Computed values

1. LiNb8B3O8 [P-3m1]: DFT (r2SCAN) magnetic moment 0.0 μB per atom
2. LuInSe2(0001) slab [R-3m, rhombohedral]: r2SCAN+rVV10 (remark: may be polar) surface energy 0.7 J/m²
3. AgCuSn5Te7 [P1, triclinic]: DFT (r2SCAN) density 6.54 g/cm³, energy above competing phases 49 meV/atom, states at Fermi level 0.45 per eV per atom
4. Al5O3N3 [Pmm2, orthorhombic]: DD-RSH-CAM computed excess of the least direct gap over the band gap by DD-RSH-CAM 0.03 eV
5. V2Mo2O11 [C2/m, monoclinic]: DFT (r2SCAN) density 3.85 g/cm³, energy above competing phases 28 meV/atom, cohesive energy 5.69 eV/atom
6. K2BiNbO6 [R3]: the study of doping limits (r2SCAN, against HSE06's band edges) n-type doping limit below the conduction-band bottom -0.47 eV, p-type doping limit above the valence-band top 1.58 eV
7. CsRbNi18In16Sb4 [R3m, rhombohedral]: r2SCAN+rVV10, for its lowest face surface energy 0.12 J/m²
8. CaNiAs2 [Cmcm, orthorhombic]: DFT (r2SCAN) bulk modulus 85 GPa
9. CsBa11Th4Au24Zn8 [Cmmm, orthorhombic]: DFT (r2SCAN) volume 27 Å³ per atom
10. Cd2In2Se5 [R3m]: r2SCAN+U+rVV10 exfoliation energy 33.2 meV/Å², exfoliation energy without the dispersion term 18.1 meV/Å²
11. K2Mo6Se3S3 [P-3, trigonal]: r2SCAN+rVV10 shear modulus 24 GPa, Young's modulus 61 GPa
12. SrNiO2(41-50) slab [R-3, rhombohedral], spin polarization neglected: DFT (r2SCAN) surface energy 0.7 J/m²
13. BaMnO2 [P3121], (01-12) surface: PET-MAD adsorption energy of whole H2 by a learned potential, which relaxed the structures -0.60 eV
14. Pt2Zn [P-3m1, trigonal]: DFT (r2SCAN) shear modulus 71 GPa, Young's modulus 193 GPa
15. MgZnAl2GeTe3 [Pc], carriers: holes: HSE06 without spin-orbit coupling, at 300 K density-of-states mass of the holes in HSE06 without spin-orbit coupling 1.02 mₑ
16. TbRu2P [Pnma], (110) surface: DFT (r2SCAN) surface energy 1.6 J/m²